DFT results

| crystal | space group | method | result | measured |
|---|---|---|---|---|
| orthorhombic zirconium aluminum germanide (Zr3Al2Ge) | Cmcm, no. 63 | r²SCAN | mean energy of a set of vacancies 2.60 eV | - |
| hexagonal hafnium tin nitride (Hf4Sn2N3) | P-6m2, no. 187 | r²SCAN | density 11.76 g/cm³; energy above competing phases 140 meV/atom; cohesive energy 6.38 eV/atom; states at Fermi level 0.26 per eV per atom | - |
| MgNiO2 | C2/m | r2SCAN+U | magnetic moment 0.0 μB per atom | - |
| (101)-oriented t-zirconium oxide surface | - | r²SCAN | surface energy 1.2 J/m² | ZrO2 (tetragonal, P42/nmc): mean surface energy 0.9 J/m² (powder, nanostructure, surface enthalpy, nanocrystalline, area from XRD crystallite size, oxide melt solution calorimetry) |